amorphous SiO2 bearing 4.1 OH per nm², with adsorbed AlCl3, non-dissociative adsorption, θ = 0.69 nm⁻² / CCSD(T)-corrected RPA+rSE//r2SCAN+rVV10 (remark: not checked against measurements; one small patch, and a learned potential made the glass; counts from the monomer, though the vapour can be largely dimers; the surface is metastable, as it has a lower form) / electronic adsorption energy ΔE_ads, exothermic negative -1.72 eV